Formula & Case & Functional & Remark & Initial-state In 1s binding-energy shift (relative to its element's mean in the defect-free film) [eV] & Initial-state In 1s binding-energy shift (relative to the same atom without the defect) [eV] \\
\hline
amorphous InGaZnO4 of low density (5.53 g/cm³) & In atom (bonded to 5 O; to 6 O without the defect; 2.49 Å from the defect) at an O vacancy (charge +2; the missing O was bonded to 3 In and 1 Ga; nearest metals In at 1.7 Å, Ga at 2.5 Å, In at 2.5 Å, In at 2.6 Å and Zn at 3.0 Å) & r2SCAN meta-GGA & not checked against measurements; a learned potential made the glass; includes a lasting rearrangement of the glass; without the cell's charged background, about 0.2 eV higher per unit of positive charge; with the core hole its sign may differ & 0.01 & 0.04 \\
non-crystalline In2O3 & In atom (bonded to 5 O; 2.58 Å from the defect) at interstitial H (charge +1; as a hydroxyl; nearest metals In at 2.6 Å, In at 2.6 Å, In at 2.9 Å, In at 3.0 Å and In at 3.2 Å) & r2SCAN meta-GGA & not checked against measurements; a learned potential made the glass; without the cell's charged background, about 0.2 eV higher per unit of positive charge; with the core hole its sign may differ & -0.02 & 0.24 \\